Simulation summary

DD-r2SCAN predicts that substitutional B on the Si site in β-silicon nitride (M_tot = 1 μ_B at q = 0, M_tot = 0 μ_B at q = -1) (remark: such values missed their lab check) has an emission FWHM at 0 K for electron capture in charge state 0 of 0.71 eV.
HISS predicts that a Mn interstitial in silicon (M_tot = 5 μ_B at q = +2, M_tot = 4 μ_B at q = +1) (remark: such values missed their lab check) has a free-to-bound emission linewidth at 0 K (hole capture in charge state +1) of 0.13 eV.